DFT results

La4RuSeS2 (P2/m) / r²SCAN+rVV10 / ε2^inter(0.5 eV) 25 / ε2^inter(0.75 eV) 11 / ε2^inter(1 eV) 6.3 / ε2^inter(1.25 eV) 5.9 / ε2^inter(1.5 eV) 7.3 / ε2^inter(2 eV) 7.9
Yb3Ag2Al7 (R-3m) / r²SCAN / ε2^inter(0.5 eV) 89 / ε2^inter(0.75 eV) 65 / ε2^inter(1 eV) 35 / ε2^inter(1.25 eV) 28 / ε2^inter(1.5 eV) 24 / ε2^inter(2 eV) 24
LaAu2Sn2 (P4/nmm) / r²SCAN / ε2^inter(3 eV) 13 / ε2^inter(5 eV) 6.9
Ta4PtSi (P4/mcc) / r²SCAN / ε2^inter(0.5 eV) 74 / ε2^inter(0.75 eV) 42 / ε2^inter(1 eV) 35 / ε2^inter(1.25 eV) 30 / ε2^inter(1.5 eV) 24 / ε2^inter(2 eV) 27
Ti8In4CN3 (P-3m1) / r²SCAN / ε2^inter(3 eV) 13 / ε2^inter(5 eV) 11
Mg4PdSn3 (P4/mmm) / r²SCAN / ε2^inter(0.5 eV) 97 / ε2^inter(0.75 eV) 53 / ε2^inter(1 eV) 35 / ε2^inter(1.25 eV) 36 / ε2^inter(1.5 eV) 28 / ε2^inter(2 eV) 10
Mn2Pd8S (P4/mmm) / r²SCAN / ε2^inter(0.5 eV) 67 / ε2^inter(0.75 eV) 52 / ε2^inter(1 eV) 37 / ε2^inter(1.25 eV) 35 / ε2^inter(1.5 eV) 29 / ε2^inter(2 eV) 21
Mo5CrGa2 (P-4m2) / r²SCAN / ε2^inter(0.5 eV) 94 / ε2^inter(0.75 eV) 61 / ε2^inter(1 eV) 47 / ε2^inter(1.25 eV) 39 / ε2^inter(1.5 eV) 39 / ε2^inter(2 eV) 35
Sr4Cu3In (Pmm2) / r²SCAN / ε2^inter(0.5 eV) 69 / ε2^inter(0.75 eV) 45 / ε2^inter(1 eV) 26 / ε2^inter(1.25 eV) 19 / ε2^inter(1.5 eV) 16 / ε2^inter(2 eV) 8.4
Sc6Ni2Cu (Immm) / r²SCAN / ε2^inter(0.5 eV) 67 / ε2^inter(0.75 eV) 47 / ε2^inter(1 eV) 40 / ε2^inter(1.25 eV) 33 / ε2^inter(1.5 eV) 25 / ε2^inter(2 eV) 18
Y5AgSi2 (I4/mcm) / r²SCAN / ε2^inter(0.5 eV) 82 / ε2^inter(0.75 eV) 55 / ε2^inter(1 eV) 29 / ε2^inter(1.25 eV) 22 / ε2^inter(1.5 eV) 18 / ε2^inter(2 eV) 11
Sc3Ni8Ga4 (Fm-3m) / r²SCAN / ε2^inter(0.5 eV) 101 / ε2^inter(0.75 eV) 51 / ε2^inter(1 eV) 37 / ε2^inter(1.25 eV) 30 / ε2^inter(1.5 eV) 25 / ε2^inter(2 eV) 16